Computed values

With DD-PBE0, we obtain for interstitial H in a-InGaZnO4 at a reduced density of 5.53 g/cm³ (168-atom supercell, sample 5, EF at the CBM, referenced to ½H2) (remark: a learned potential made the glass; not checked against measurements) a formation energy at the most stable site in charge state +1 of -0.85 eV and a formation energy of the charge -1 defect at its most stable site, with only hydrides counted in the -1 state of -0.40 eV.
With DFT (r2SCAN), we obtain for H interstitial in amorphous Ga-Zn-O (Ga:Zn = 2:1) (168-atom supercell, sample 7, EF at the CBM, referenced to ½H2) (remark: a learned potential made the glass; not checked against measurements) a formation energy at the most stable site in charge state +1 of -0.58 eV and a formation energy of the charge -1 defect at its most stable site, with only hydrides counted in the -1 state of 0.34 eV.
Calculations on oxygen vacancy in amorphous Ga2O3 (180-atom supercell, sample 1, EF at the CBM, referenced to ½O2) with DD-PBE0 (remark: a learned potential made the glass; not checked against measurements) yield a formation energy at the most stable site in charge state +2 of 4.81 eV and a formation energy at the most stable site in charge state 0 of 3.23 eV.
With DD-PBE0, we obtain for oxygen vacancy in amorphous gallium–zinc oxide (Ga:Zn atomic ratio 1:5) (150-atom supercell, sample 4, EF at the CBM, referenced to ½O2) (remark: a learned potential made the glass; not checked against measurements) a formation energy at the most stable site in charge state +2 of 4.07 eV and a formation energy at the most stable site in charge state 0 of 2.92 eV.
With DD-PBE0, we obtain for interstitial H in amorphous In-Ga-Zn oxide (In:Ga:Zn = 1:3:6) (154-atom sample no. 4, Fermi level at the conduction band minimum, against ½H2) (remark: a learned potential made the glass; not checked against measurements) a formation energy at the most stable site in charge state +1 of -0.33 eV and a formation energy of the charge -1 defect at its most stable site, with only hydrides counted in the -1 state of -0.86 eV.
Calculations on vacant O site in amorphous In–Ga–Zn oxide (In:Ga:Zn = 10:1:1) (177-atom supercell, sample 3, EF at the CBM, referenced to ½O2) with HISS (remark: a learned potential made the glass; not checked against measurements) yield a formation energy at the most stable site in charge state 0 of 2.58 eV.
Calculations on H_i in a-In-Ga-Zn-O (In:Ga:Zn = 2:1:3) (162-atom supercell, sample 2, EF at the CBM, referenced to ½H2) with HSE06 (relaxed in HSE06) (remark: a learned potential made the glass; not checked against measurements) yield a formation energy at the most stable site in charge state +1 of -1.25 eV and a formation energy of the charge -1 defect at its most stable site, with only hydrides counted in the -1 state of 0.63 eV.
Calculations on H interstitial in amorphous In-Ga-O (In:Ga = 1:1) (180-atom supercell, sample 5, EF at the CBM, referenced to ½H2) with HSE06 (relaxed in HSE06) (remark: a learned potential made the glass; not checked against measurements; includes a lasting rearrangement of the glass) yield a formation energy of a hydroxyl with two nearby trapped electrons at the most stable site in charge state -1 of 0.16 eV.
With HSE06 (relaxed in HSE06), we obtain for H interstitial in amorphous Ga-Zn-O (Ga:Zn = 1:2) (156-atom supercell, sample 6, EF at the CBM, referenced to ½H2) (remark: a learned potential made the glass; not checked against measurements; includes a lasting rearrangement of the glass) a formation energy of a hydroxyl with two nearby trapped electrons at the most stable site in charge state -1 of 0.00 eV.
With DFT (r2SCAN), we obtain for H_i in a-In-Ga-Zn-O (In:Ga:Zn = 3:2:1) (174-atom supercell, sample 6, EF at the CBM, referenced to ½H2) (remark: a learned potential made the glass; not checked against measurements) a formation energy at the most stable site in charge state +1 of -1.27 eV and a formation energy of the charge -1 defect at its most stable site, with only hydrides counted in the -1 state of 0.92 eV.
Calculations on interstitial H in amorphous Ga-Zn oxide (Ga:Zn = 1:1) (162-atom sample no. 1, Fermi level at the conduction band minimum, against ½H2) with DD-PBE0 (remark: a learned potential made the glass; not checked against measurements; includes a lasting rearrangement of the glass) yield a formation energy of a hydroxyl with two nearby trapped electrons at the most stable site in charge state -1 of -0.48 eV.
With DD-PBE0, we obtain for oxygen vacancy in amorphous indium–gallium oxide (In:Ga atomic ratio 2:1) (180-atom supercell, sample 3, EF at the CBM, referenced to ½O2) (remark: a learned potential made the glass; not checked against measurements) a formation energy at the most stable site in charge state +2 of 1.78 eV and a formation energy at the most stable site in charge state 0 of 1.87 eV.